Relaxed structures from a DFT study of interstitial Ca at the Frank partial of interstitial type in Si (Fd-3m)

They can include metastable forms and reference structures, such as a clean host or a free molecule. Learned potentials proposed many of the starting structures, and made any amorphous part.

The defect in the dipole's cell (CaSi624, charge +2), relaxed in r2SCAN:
625
Lattice="20.0514 -20.3168 -0.0005 20.2121 20.3168 -0.0013 0 0 15.3992" pbc="T T T"
Si 25.359 -12.392 0.02
Si 18.647 -9.758 0.017
Si 14.116 -9.162 0.003
Si 20.895 -9.014 0.038
Si 14.13 -6.771 0.042
Si 25.533 6.809 0.034
Si 18.792 9.02 0.038
Si 25.568 9.199 0
Si 21.038 9.773 0.017
Si 14.339 12.394 0.017
Si 25.371 -10.049 0.057
Si 27.656 -9.523 0.101
Si 27.651 -7.141 0.115
Si 20.911 -6.665 0.078
Si 29.919 -6.575 0.127
Si 23.189 -5.985 0.098
Si 16.364 -5.899 0.067
Si 23.217 -3.614 0.137
Si 16.374 -3.52 0.117
Si 11.796 -2.812 0.12
Si 18.651 -2.74 0.127
Si 21.01 2.749 0.126
Si 23.28 3.541 0.112
Si 16.44 3.604 0.139
Si 23.306 5.921 0.065
Si 16.485 5.98 0.099
Si 9.774 6.562 0.131
Si 18.762 6.67 0.078
Si 12.037 7.141 0.119
Si 12.036 9.523 0.101
Si 14.319 10.052 0.057
Si 29.948 -4.18 0.158
Si 25.502 -2.923 0.159
Si 18.696 -0.368 0.191
Si 20.969 0.377 0.19
Si 14.156 2.894 0.167
Si 9.756 4.165 0.177
Si 25.422 -0.512 0.262
Si 27.671 0.172 0.341
Si 14.169 0.473 0.279
Si 11.91 -0.295 0.424
Si 8.305 -1.339 1.472
Si 31.683 1.341 1.452
Si 33.792 -1.155 1.645
Si 6.018 -1.136 1.597
Si 33.915 1.106 1.613
Si 19.767 -19.148 1.749
Si 35.898 -1.979 1.733
Si 5.961 1.125 1.656
Si 3.853 1.957 1.739
Si 37.835 1.982 1.73
Si 22.098 18.349 1.731
Si 19.952 19.158 1.748
Si 17.573 -15.994 1.835
Si 6.387 -4.767 1.841
Si 8.504 -3.635 1.84
Si 31.301 3.704 1.823
Si 33.394 4.826 1.837
Si 22.135 16.009 1.835
Si 24.122 -16.06 1.869
Si 19.767 -15.201 1.854
Si 26.442 -13.251 1.944
Si 13.096 -13.173 1.866
Si 19.757 -12.871 1.897
Si 15.283 -12.217 1.887
Si 21.991 -12.145 1.919
Si 15.276 -9.863 1.925
Si 10.807 -9.569 1.891
Si 17.505 -9.014 1.946
Si 10.853 -7.191 1.888
Si 33.345 -4.746 1.893
Si 35.644 -4.271 1.868
Si 6.364 4.741 1.897
Si 28.826 7.229 1.885
Si 22.185 9.037 1.946
Si 28.88 9.607 1.889
Si 24.411 9.897 1.925
Si 17.707 12.151 1.918
Si 24.427 12.253 1.887
Si 19.939 12.883 1.896
Si 13.256 13.247 1.942
Si 26.612 13.225 1.866
Si 19.942 15.213 1.853
Si 28.738 -10.44 2.03
Si 22.007 -9.81 1.961
Si 24.283 -9.188 1.985
Si 31.004 -7.499 2.039
Si 24.297 -6.826 2.021
Si 17.514 -6.654 1.988
Si 26.58 -6.218 2.046
Si 12.975 -6.03 1.971
Si 19.776 -5.883 2.007
Si 12.963 -3.594 2.035
Si 19.801 -3.52 2.049
Si 15.222 -2.737 2.05
Si 24.416 2.749 2.05
Si 19.864 3.532 2.049
Si 26.642 3.67 2.034
Si 19.901 5.895 2.007
Si 26.69 6.094 1.968
Si 13.102 6.207 2.047
Si 22.16 6.676 1.987
Si 15.381 6.826 2.021
Si 8.693 7.497 2.041
Si 15.406 9.189 1.985
Si 17.68 9.817 1.96
Si 10.954 10.439 2.03
Si 26.598 -3.811 2.083
Si 28.894 -3.238 2.133
Si 22.088 -2.792 2.067
Si 22.101 -0.414 2.126
Si 17.56 0.421 2.124
Ca 29.164 1.931 2.079
Si 17.58 2.797 2.067
Si 10.788 3.157 2.135
Si 13.065 3.8 2.082
Si 15.296 -0.342 2.176
Si 24.365 0.35 2.18
Si 10.877 0.719 2.423
Si 28.802 -0.83 2.469
Si 8.829 -0.07 3.335
Si 30.951 0.029 3.298
Si 5.043 -1.927 3.544
Si 32.604 -1.626 3.574
Si 2.889 -1.158 3.647
Si 7.159 1.596 3.576
Si 34.728 1.952 3.593
Si 20.773 -18.341 3.68
Si 36.863 -1.15 3.665
Si 2.857 1.155 3.663
Si 36.869 1.164 3.662
Si 18.949 18.349 3.681
Si 20.839 -16 3.775
Si 23.054 -15.261 3.797
Si 16.491 -15.219 3.77
Si 16.438 -12.899 3.812
Si 23.08 -12.948 3.842
Si 18.651 -12.095 3.827
Si 11.956 -10.218 3.818
Si 9.705 -6.539 3.803
Si 5.184 -4.216 3.756
Si 9.726 -4.149 3.788
Si 32.258 -3.902 3.816
Si 7.445 3.882 3.819
Si 29.993 4.232 3.824
Si 34.537 4.237 3.773
Si 29.991 6.606 3.798
Si 32.136 7.738 3.799
Si 27.734 10.255 3.818
Si 21.049 12.113 3.826
Si 27.782 12.618 3.796
Si 16.618 12.95 3.843
Si 23.26 12.923 3.808
Si 23.228 15.244 3.766
Si 16.656 15.261 3.801
Si 18.869 16.008 3.775
Si 25.359 -12.392 3.87
Si 25.371 -10.05 3.909
Si 18.649 -9.756 3.869
Si 14.119 -9.159 3.854
Si 20.897 -9.01 3.889
Si 14.131 -6.768 3.893
Si 20.915 -6.66 3.929
Si 23.195 -5.976 3.95
Si 16.365 -5.898 3.917
Si 23.306 5.921 3.918
Si 16.485 5.98 3.949
Si 18.762 6.67 3.929
Si 25.534 6.808 3.899
Si 18.792 9.02 3.889
Si 25.569 9.198 3.855
Si 21.038 9.773 3.868
Si 14.319 10.053 3.908
Si 14.339 12.395 3.871
Si 27.656 -9.523 3.952
Si 27.652 -7.141 3.97
Si 29.92 -6.575 3.984
Si 29.945 -4.181 4.041
Si 23.227 -3.601 3.99
Si 16.374 -3.519 3.968
Si 25.516 -2.902 4.021
Si 11.796 -2.812 3.97
Si 18.651 -2.74 3.979
Si 18.695 -0.368 4.042
Si 20.968 0.377 4.044
Si 21.01 2.749 3.98
Si 14.156 2.894 4.016
Si 23.28 3.541 3.974
Si 16.44 3.604 3.989
Si 9.756 4.165 4.026
Si 9.774 6.562 3.981
Si 12.037 7.142 3.969
Si 12.036 9.523 3.952
Si 25.489 -0.48 4.129
Si 14.169 0.473 4.129
Si 27.756 2.96 4.113
Si 11.911 -0.295 4.274
Si 27.744 0.27 4.32
Si 8.305 -1.34 5.322
Si 31.404 1.342 5.308
Si 6.018 -1.136 5.447
Si 33.758 -1.121 5.521
Si 5.96 1.125 5.506
Si 33.692 1.139 5.45
Si 19.778 -19.149 5.608
Si 35.866 -1.955 5.59
Si 3.852 1.957 5.589
Si 37.849 1.982 5.598
Si 22.1 18.349 5.583
Si 19.955 19.158 5.602
Si 24.122 -16.06 5.719
Si 17.575 -15.994 5.691
Si 19.768 -15.2 5.705
Si 13.084 -13.203 5.722
Si 19.759 -12.87 5.749
Si 15.268 -12.228 5.74
Si 10.807 -9.57 5.744
Si 10.853 -7.191 5.738
Si 6.387 -4.766 5.691
Si 35.633 -4.253 5.718
Si 8.504 -3.635 5.69
Si 31.202 3.64 5.705
Si 6.364 4.74 5.747
Si 33.317 4.787 5.697
Si 28.835 7.223 5.746
Si 28.883 9.602 5.742
Si 24.427 12.254 5.737
Si 19.939 12.883 5.747
Si 26.611 13.225 5.716
Si 19.942 15.214 5.705
Si 22.135 16.009 5.685
Si 26.442 -13.251 5.794
Si 21.992 -12.142 5.77
Si 15.272 -9.871 5.777
Si 22.009 -9.808 5.811
Si 24.285 -9.183 5.835
Si 17.501 -9.017 5.797
Si 17.514 -6.656 5.838
Si 12.975 -6.03 5.821
Si 33.338 -4.741 5.752
Si 26.692 6.101 5.837
Si 22.16 6.676 5.841
Si 22.185 9.037 5.797
Si 15.406 9.189 5.835
Si 17.68 9.817 5.811
Si 24.411 9.898 5.778
Si 17.707 12.15 5.771
Si 13.254 13.251 5.795
Si 28.738 -10.441 5.881
Si 31.003 -7.5 5.895
Si 24.303 -6.82 5.871
Si 26.584 -6.207 5.897
Si 19.776 -5.883 5.857
Si 26.617 -3.799 5.935
Si 12.962 -3.594 5.885
Si 19.803 -3.52 5.899
Si 22.09 -2.79 5.919
Si 15.222 -2.737 5.9
Si 24.409 2.748 5.915
Si 17.579 2.798 5.918
Si 19.864 3.532 5.902
Si 13.064 3.8 5.932
Si 19.901 5.895 5.858
Si 13.102 6.207 5.896
Si 15.38 6.827 5.871
Si 8.693 7.497 5.891
Si 10.954 10.439 5.882
Si 28.897 -3.164 5.989
Si 22.108 -0.413 5.974
Si 15.296 -0.342 6.027
Si 24.374 0.35 6.032
Si 17.56 0.422 5.975
Si 10.788 3.157 5.985
Si 26.628 3.681 6.008
Si 28.819 -0.724 6.298
Si 10.877 0.719 6.272
Si 8.831 -0.07 7.184
Si 30.874 0.077 7.177
Si 5.044 -1.927 7.395
Si 32.541 -1.593 7.429
Si 7.162 1.596 7.424
Si 34.663 1.939 7.399
Si 20.779 -18.341 7.536
Si 2.89 -1.158 7.499
Si 36.856 -1.146 7.515
Si 2.862 1.154 7.517
Si 36.819 1.167 7.495
Si 18.942 18.352 7.529
Si 20.84 -15.999 7.626
Si 23.054 -15.26 7.647
Si 16.475 -15.226 7.618
Si 5.185 -4.217 7.607
Si 9.727 -4.15 7.638
Si 29.963 4.169 7.644
Si 34.519 4.228 7.609
Si 32.122 7.722 7.648
Si 27.783 12.618 7.645
Si 23.228 15.245 7.616
Si 16.65 15.269 7.647
Si 18.865 16.01 7.624
Si 16.434 -12.905 7.66
Si 23.08 -12.947 7.692
Si 25.359 -12.392 7.72
Si 18.646 -12.097 7.677
Si 11.954 -10.23 7.668
Si 18.648 -9.757 7.718
Si 14.115 -9.164 7.704
Si 20.896 -9.01 7.739
Si 14.13 -6.772 7.743
Si 9.705 -6.539 7.654
Si 32.249 -3.879 7.668
Si 7.446 3.882 7.668
Si 29.989 6.56 7.655
Si 18.791 9.021 7.739
Si 25.567 9.203 7.709
Si 21.037 9.774 7.718
Si 27.734 10.255 7.669
Si 21.049 12.114 7.676
Si 14.338 12.396 7.721
Si 23.259 12.926 7.657
Si 16.616 12.956 7.691
Si 25.372 -10.049 7.758
Si 27.656 -9.521 7.802
Si 27.652 -7.14 7.818
Si 20.917 -6.659 7.778
Si 29.916 -6.562 7.831
Si 23.196 -5.973 7.799
Si 16.364 -5.9 7.767
Si 23.235 -3.597 7.839
Si 16.374 -3.52 7.817
Si 11.796 -2.812 7.82
Si 18.652 -2.74 7.828
Si 21.007 2.749 7.833
Si 27.894 2.827 7.843
Si 23.276 3.539 7.833
Si 16.437 3.605 7.839
Si 23.309 5.92 7.769
Si 16.484 5.98 7.799
Si 9.774 6.561 7.831
Si 18.761 6.671 7.779
Si 25.536 6.817 7.759
Si 12.038 7.141 7.819
Si 12.036 9.522 7.802
Si 14.319 10.054 7.758
Si 29.937 -4.165 7.878
Si 25.522 -2.889 7.867
Si 18.698 -0.369 7.891
Si 20.971 0.377 7.892
Si 14.154 2.894 7.866
Si 9.757 4.165 7.876
Si 25.508 -0.468 7.98
Si 14.168 0.472 7.978
Si 11.91 -0.296 8.124
Si 27.764 0.305 8.131
Si 8.308 -1.339 9.172
Si 31.397 1.352 9.169
Si 6.021 -1.136 9.297
Si 33.685 1.143 9.299
Si 19.757 -19.147 9.449
Si 35.854 -1.95 9.437
Si 33.744 -1.118 9.356
Si 5.967 1.125 9.355
Si 3.861 1.958 9.438
Si 37.822 1.98 9.43
Si 22.096 18.35 9.432
Si 19.949 19.159 9.45
Si 17.567 -15.996 9.536
Si 6.388 -4.767 9.541
Si 8.505 -3.635 9.54
Si 31.191 3.647 9.541
Si 33.309 4.783 9.539
Si 22.133 16.01 9.535
Si 24.124 -16.059 9.568
Si 19.762 -15.202 9.554
Si 26.443 -13.25 9.644
Si 13.082 -13.208 9.568
Si 19.756 -12.871 9.597
Si 15.265 -12.23 9.588
Si 21.99 -12.143 9.619
Si 15.271 -9.873 9.625
Si 10.806 -9.573 9.591
Si 17.5 -9.018 9.646
Si 10.853 -7.195 9.588
Si 33.336 -4.736 9.595
Si 35.63 -4.249 9.567
Si 6.366 4.741 9.597
Si 28.833 7.216 9.586
Si 22.184 9.038 9.646
Si 28.884 9.595 9.59
Si 24.407 9.907 9.625
Si 17.705 12.153 9.618
Si 24.426 12.26 9.587
Si 19.938 12.885 9.596
Si 26.613 13.224 9.567
Si 13.252 13.256 9.643
Si 19.94 15.215 9.553
Si 28.739 -10.44 9.73
Si 22.009 -9.808 9.66
Si 24.284 -9.183 9.684
Si 31.002 -7.497 9.738
Si 24.303 -6.82 9.72
Si 17.514 -6.657 9.688
Si 26.584 -6.204 9.745
Si 12.974 -6.032 9.67
Si 19.776 -5.883 9.706
Si 12.962 -3.595 9.735
Si 19.804 -3.52 9.748
Si 15.221 -2.738 9.749
Si 24.45 2.748 9.75
Si 19.855 3.532 9.748
Si 26.709 3.619 9.738
Si 19.899 5.895 9.706
Si 26.709 6.059 9.67
Si 13.102 6.207 9.747
Si 22.158 6.677 9.687
Si 15.38 6.827 9.721
Si 8.694 7.497 9.741
Si 15.405 9.19 9.685
Si 17.679 9.819 9.66
Si 10.953 10.441 9.729
Si 26.619 -3.796 9.78
Si 28.897 -3.153 9.833
Si 22.091 -2.79 9.766
Si 22.111 -0.414 9.823
Si 17.557 0.421 9.822
Si 17.574 2.797 9.767
Si 10.788 3.157 9.835
Si 13.064 3.8 9.782
Si 15.294 -0.343 9.875
Si 24.376 0.353 9.874
Si 28.814 -0.71 10.124
Si 10.878 0.719 10.123
Si 8.831 -0.071 11.036
Si 30.868 0.074 11.029
Si 5.045 -1.927 11.243
Si 34.665 1.939 11.243
Si 32.539 -1.591 11.273
Si 2.892 -1.158 11.345
Si 36.82 1.167 11.344
Si 7.162 1.596 11.277
Si 20.779 -18.341 11.371
Si 36.851 -1.145 11.361
Si 2.862 1.154 11.358
Si 18.938 18.352 11.378
Si 20.84 -15.999 11.472
Si 23.055 -15.26 11.495
Si 16.472 -15.227 11.465
Si 16.433 -12.906 11.507
Si 23.081 -12.947 11.54
Si 18.646 -12.098 11.525
Si 11.953 -10.231 11.517
Si 9.705 -6.541 11.503
Si 5.184 -4.216 11.456
Si 9.727 -4.151 11.488
Si 32.252 -3.878 11.516
Si 7.446 3.882 11.519
Si 29.961 4.172 11.484
Si 34.515 4.228 11.452
Si 29.986 6.561 11.498
Si 32.122 7.721 11.494
Si 25.568 9.2 11.547
Si 27.736 10.25 11.516
Si 21.048 12.114 11.525
Si 27.784 12.614 11.496
Si 23.259 12.926 11.508
Si 16.615 12.957 11.54
Si 23.228 15.246 11.465
Si 16.649 15.27 11.495
Si 18.864 16.011 11.473
Si 25.359 -12.392 11.569
Si 25.372 -10.049 11.606
Si 18.647 -9.758 11.567
Si 14.114 -9.164 11.553
Si 20.896 -9.01 11.588
Si 14.129 -6.773 11.592
Si 20.917 -6.66 11.627
Si 23.196 -5.973 11.647
Si 16.363 -5.9 11.616
Si 23.309 5.919 11.613
Si 16.484 5.979 11.649
Si 18.761 6.671 11.628
Si 25.536 6.813 11.575
Si 18.791 9.02 11.588
Si 21.037 9.774 11.567
Si 14.319 10.056 11.608
Si 14.337 12.399 11.569
Si 27.656 -9.522 11.65
Si 27.652 -7.141 11.665
Si 29.917 -6.566 11.675
Si 29.941 -4.172 11.712
Si 23.234 -3.598 11.687
Si 16.373 -3.521 11.666
Si 25.521 -2.89 11.711
Si 11.796 -2.812 11.669
Si 18.65 -2.741 11.676
Si 18.692 -0.369 11.738
Si 20.963 0.377 11.734
Si 21.006 2.748 11.672
Si 27.893 2.827 11.654
Si 14.155 2.893 11.717
Si 23.276 3.537 11.653
Si 16.437 3.604 11.689
Si 9.757 4.165 11.726
Si 9.775 6.562 11.681
Si 12.038 7.142 11.668
Si 12.036 9.523 11.651
Si 25.508 -0.469 11.822
Si 14.169 0.472 11.828
Si 11.91 -0.296 11.974
Si 27.767 0.307 11.966
Si 8.306 -1.34 13.022
Si 31.4 1.353 13.014
Si 6.019 -1.136 13.147
Si 33.688 1.141 13.143
Si 33.743 -1.119 13.202
Si 5.961 1.125 13.205
Si 19.778 -19.148 13.291
Si 35.854 -1.951 13.287
Si 3.852 1.957 13.287
Si 37.85 1.983 13.263
Si 22.101 18.349 13.279
Si 19.956 19.158 13.293
Si 24.122 -16.06 13.418
Si 17.576 -15.994 13.378
Si 19.768 -15.2 13.401
Si 13.082 -13.205 13.415
Si 19.759 -12.87 13.445
Si 15.266 -12.229 13.436
Si 10.807 -9.572 13.44
Si 10.854 -7.193 13.437
Si 6.387 -4.767 13.39
Si 33.337 -4.734 13.443
Si 35.631 -4.25 13.417
Si 8.504 -3.635 13.389
Si 31.192 3.645 13.38
Si 6.365 4.74 13.447
Si 33.31 4.786 13.384
Si 28.838 7.213 13.434
Si 28.885 9.595 13.442
Si 24.427 12.254 13.435
Si 19.939 12.883 13.446
Si 26.611 13.225 13.414
Si 19.942 15.214 13.401
Si 22.135 16.009 13.384
Si 26.442 -13.251 13.493
Si 21.993 -12.142 13.468
Si 15.271 -9.872 13.474
Si 22.009 -9.808 13.509
Si 24.285 -9.183 13.533
Si 17.499 -9.019 13.495
Si 17.512 -6.658 13.537
Si 12.974 -6.031 13.52
Si 26.633 3.675 13.477
Si 26.692 6.098 13.504
Si 22.16 6.675 13.534
Si 22.185 9.036 13.494
Si 15.406 9.189 13.534
Si 17.68 9.817 13.509
Si 24.411 9.899 13.471
Si 17.707 12.15 13.465
Si 13.252 13.256 13.494
Si 28.738 -10.441 13.579
Si 31.002 -7.499 13.584
Si 24.303 -6.82 13.568
Si 26.585 -6.207 13.592
Si 19.774 -5.885 13.555
Si 26.619 -3.798 13.623
Si 12.962 -3.595 13.584
Si 19.8 -3.522 13.596
Si 22.086 -2.794 13.612
Si 15.222 -2.737 13.599
Si 24.41 2.747 13.585
Si 17.579 2.797 13.616
Si 19.863 3.531 13.596
Si 13.064 3.8 13.632
Si 19.901 5.894 13.555
Si 13.102 6.207 13.596
Si 15.38 6.826 13.57
Si 8.693 7.497 13.59
Si 10.953 10.439 13.579
Si 28.908 -3.176 13.669
Si 22.093 -0.417 13.665
Si 15.296 -0.342 13.726
Si 24.353 0.348 13.701
Si 17.559 0.421 13.673
Si 10.788 3.157 13.685
Si 28.836 -0.738 13.947
Si 10.877 0.719 13.973
Si 8.829 -0.07 14.885
Si 30.884 0.092 14.886
Si 5.043 -1.927 15.093
Si 32.551 -1.589 15.13
Si 7.159 1.596 15.125
Si 34.718 1.948 15.057
Si 20.774 -18.341 15.226
Si 2.889 -1.158 15.196
Si 36.867 -1.148 15.203
Si 2.858 1.155 15.212
Si 36.863 1.167 15.177
Si 18.95 18.35 15.223
Si 20.839 -16 15.322
Si 23.054 -15.261 15.345
Si 16.49 -15.222 15.311
Si 5.184 -4.216 15.305
Si 9.726 -4.15 15.337
Si 29.963 4.174 15.323
Si 34.538 4.231 15.283
Si 32.125 7.726 15.342
Si 27.782 12.619 15.344
Si 23.228 15.244 15.315
Si 16.655 15.262 15.339
Si 18.868 16.008 15.322
Si 16.438 -12.902 15.354
Si 23.08 -12.948 15.39
Si 18.65 -12.097 15.374
Si 11.952 -10.226 15.367
Si 9.705 -6.539 15.352
Si 32.258 -3.878 15.371
Si 27.748 2.92 15.39
Si 7.445 3.882 15.369
Si 29.984 6.57 15.36
Si 27.733 10.255 15.363
Si 21.049 12.113 15.374
Si 23.26 12.923 15.357
Si 16.618 12.95 15.387
